DFT results

Within HSE06, Sr2BiSbO2S3 in Cm is found to have an energy of mixing from Sr2Sb2O2S3 and Sr2Bi2O2S3 in the C2/m structure of -0.060 meV/atom.